Computed values

AsGa₃In₂N₄ (space group #1), +1.6% uniaxial strain along [001]
functional: PBEsol
lattice constant a: 4.948 Å
length of lattice vector b: 5.911 Å
lattice parameter c: 6.078 Å
crystal density: 6.374 g/cc
avg. NN distance r_NN: 2.053 Å
shortest As–neighbor distance in the first coordination shell: 2.375 Å

HfO₆Sn₂Ti (space group #225), on the lattice of Pb2HfTiO6
functional: LDA
electron effective mass m*: 0.24 mₑ

Pt2BeSi (space group Fm-3m), on the lattice of Pt2BeGa
functional: PBEsol
remark: without LO-TO splitting
ω_max(Γ): 285 1/cm

CaCdO₂ (space group #123)
functional: rVV10
V/N: 13.8 Å³/atom

CdO₆Sn₂Zn (space group #146)
functional: PBEsol
crystal density: 6.956 g/cc
avg. NN distance r_NN: 2.065 Å
lattice constant a: 5.415 Å
lattice parameter c: 14.42 Å
mean Zn-site bond distance (CN = 6): 2.172 Å

Fe₃Li₃O₈Pd (space group #166)
functional: r2SCAN
largest on-site spin moment: 4.114 μ_B

Bi₂FeO₆Ru (space group #146)
functional: PBE
magnetic moment per atom: 0.39 μB/atom

GeO₆Si₂ (space group #21), +2% uniaxial strain along [010]
functional: PBEsol
lattice constant a: 5.132 Å
length of lattice vector b: 9.226 Å
lattice parameter c: 5.605 Å
crystal density: 2.813 g/cc
avg. NN distance r_NN: 1.632 Å
shortest Ge–neighbor distance in the first coordination shell: 1.736 Å

HfZrO₄ (HZO) (space group #7), -1.5% biaxial strain in the (001) plane
functional: PBE
calculated E_gap: 3.88 eV

Ge₂IrMo (space group #4)
functional: rSCAN
density of states within about 0.2 eV of the Fermi energy: 0.609 states/eV per atom

CoHf₄Ir₃Sb₄ (space group #215), -3% uniaxial strain along [111]
functional: r2SCAN
directionally averaged hole effective mass (harmonic mean): 0.318 mₑ
elastic strain energy: 12.79 meV per atom
σ_uniaxial (tensile > 0): -6.783 GPa

CoFe₄Ni₄Pt (space group #6), +3% biaxial strain in the (001) plane
functional: EAM (force field)
V/N: 11.9 Å³/atom

chalcopyrite magnesium silicon arsenide (space group #122)
functional: MS2
directionally averaged hole effective mass (harmonic mean): 0.282 mₑ

Na2TaNbO6 (space group R3)
functional: PBEsol
remark: doubtful: it includes the strain energy of another functional's geometry
formation energy per atom: -2.62 eV/atom

Pb2SSe, sheet, +2% biaxial strain in its plane
functional: r2SCAN
electron effective mass m*: 0.17 mₑ

Te (tellurium) (space group #221)
functional: PET-OMat-S (machine-learned potential)
E − E(C2/m): 9.72 meV per atom